Q: What does ωB97M-V//PBE0-D3(BJ) give for the gas-phase reaction TaBr5 → TaBr4 + Br (remark: not checked against measurements)?
A: The enthalpy of reaction at 298 K is 248.7 kJ mol⁻¹.